DFT results

compound  space group  case  functional  calculated bandgap [eV]
Au₂GeSe₂Te  Imm2, no. 44  -  DFT-HSE06  0.00
As₂ZrO₅  Cmc2₁, no. 36  -  DFT-PBEsol  2.49
AuBiOTe  P4/nmm, no. 129  on the lattice of AgBiOTe  optB88-vdW  0.00
CaSc2Te3  P-3m1  on the lattice of CaY2Te3  DFT-HSE06  0.00